DFT results

crystal, space group, case, theory, remark, result
(100)-oriented Mn2Fe5Al surface, "I4/mmm, #139", film 9.7 angstroms in thickness, HISS, -, DOS within ~0.2 eV of E_F 0.156 states/eV per atom; DOS spin polarization near E_F 60.85 %; largest local spin magnetic moment μ_spin 3.864 Bohr magnetons
V4AuCuC2, P-6m2, "(11-20) surface, 5.8 Å film", PBEsol, -, DOS within ~0.2 eV of E_F 0.990 states/eV per atom
PdAg2GaF6, "P-1, #2", -, r2SCAN+SOC, -, DOS within ~0.2 eV of E_F 0.476 states/eV per atom
Ag2CuAl2, Imm2, "(010) surface, 7.5 Å film", HSE06, -, DOS within ~0.2 eV of E_F 0.343 states/eV per atom
(100)-oriented LaIrAl3 surface, "I4mm, #107", film 6.4 angstroms in thickness, LDA (VWN), -, DOS within ~0.2 eV of E_F 0.715 states/eV per atom
LaY4Au5, -, "film with its surfaces parallel to the (110) planes, approx. thickness 10 Å, Ni instead of the outermost Au", HSE06, doubtful, DOS within ~0.2 eV of E_F 0.521 states/eV per atom
SrPd2InSn, -, "film with its surfaces parallel to the (100) planes, around 9 Å in thickness, indices relative to the ordered structure's axes", HSEsol, -, DOS within ~0.2 eV of E_F 0.480 states/eV per atom
(101)-oriented SrRu2Ge2 surface, "I4/mmm, #139", film 7.9 angstroms in thickness, PBEsol, -, DOS within ~0.2 eV of E_F 0.837 states/eV per atom
Nb3S4, P-3m1, "sheet, 1 layer", r2SCAN+D3(BJ)-ATM+SOC, -, DOS within ~0.2 eV of E_F 0.259 states/eV per atom
TiCoAl, Cmcm, "(001) surface, 10.0 Å film", HSE12s, -, DOS within ~0.2 eV of E_F 0.515 states/eV per atom
(100)-oriented BaSr8Ca4 surface, "I4/m, #87", film 14.8 angstroms in thickness, optB88-vdW, -, DOS within ~0.2 eV of E_F 1.373 states/eV per atom
PuIn, P4/mmm, "(110) surface, 6.6 Å film", LDA, -, DOS within ~0.2 eV of E_F 3.644 states/eV per atom; DOS spin polarization near E_F 84.06 %; largest local spin magnetic moment μ_spin 5.066 Bohr magnetons
CoAuSn4, -, "film with its surfaces parallel to the (10-10) planes, t_film ≈ 8 Å, surface ∥ parent {211}_cubic, outermost Sn → In", LDA, doubtful: a label or description may not fit the structure that was computed, DOS within ~0.2 eV of E_F 0.610 states/eV per atom
Y2Ni2Cu3, "C2/m, #12", -, r2SCAN, -, DOS within ~0.2 eV of E_F 0.538 states/eV per atom
(001)-oriented NiAuSn4 surface, "P2_1/c, #14", film 6.6 angstroms in thickness, r2SCAN+rVV10, -, DOS within ~0.2 eV of E_F 0.504 states/eV per atom
MgZrPd2, -, "film with its surfaces parallel to the (110) planes, approx. thickness 9 Å, Ga instead of the outermost Mg", MS1, doubtful, DOS within ~0.2 eV of E_F 0.553 states/eV per atom
Sc4Ir2Si, R-3m, "(10-11) surface, 15.4 Å film", PBEsol, -, DOS within ~0.2 eV of E_F 0.641 states/eV per atom
TiRhPtZn, "I-4m2, #119", -, HISS, -, DOS within ~0.2 eV of E_F 0.263 states/eV per atom; mean Fermi velocity ⟨v_F⟩ 7.750 10⁵ m/s
MgAgBi, "P4/nmm, #129", -, LDA, -, DOS within ~0.2 eV of E_F 0.207 states/eV per atom
CaPtAl, Pbcm, "(010) surface, 11.3 Å film", rev-vdW-DF2, doubtful, DOS within ~0.2 eV of E_F 0.446 states/eV per atom
(100)-oriented Ti2Al surface, "Pnma, #62", film 10.2 angstroms in thickness, LDA, -, DOS within ~0.2 eV of E_F 1.208 states/eV per atom
(11-20)-oriented Ta3WC3 surface, "R3m, #160", film 7.7 angstroms in thickness, PBEsol, -, DOS within ~0.2 eV of E_F 0.573 states/eV per atom
Ir2RhAl8, -, "film with its surfaces parallel to the (001) planes, thickness t ≈ 11 Å (ordered-cell indices), Ti substitution at the outermost Al sites", HSEsol, -, DOS within ~0.2 eV of E_F 0.224 states/eV per atom; DOS spin polarization near E_F 10.79 %; largest local spin magnetic moment μ_spin 1.016 Bohr magnetons
ScAsTe, -, "film with its surfaces parallel to the (010) planes, thickness t ≈ 8 Å (ordered-cell indices), Bi substitution at the outermost As sites", LDA, -, DOS within ~0.2 eV of E_F 0.739 states/eV per atom